DFT results

Zr4MoIr3 (I4/mmm) / DFT-PBEsol / density of states within about 0.4 eV of the Fermi level: 0.494 states/eV per atom
hexagonal YSi<sub>2</sub> (P6/mmm), lithium on the silicon site, doped with 12.5% lithium / M06-SX / density of states within about 0.4 eV of the Fermi level: 0.265 states/eV per atom
Ti5Pd3 (P4/mmm), (110) surface, 4.1 Å film / DFT-r2SCAN / mean distance to the nearest neighbour: 2.610 Å / distance between the film's outermost nuclei: 2.360 Å / shortest distance between two atoms: 2.587 Å
rhombohedral WMo (R3), neutral oxygen at an interstitial site, in the tungsten-rich limit, using a cell of 32 atoms / DFT-PBEsol / defect formation energy: -0.1 eV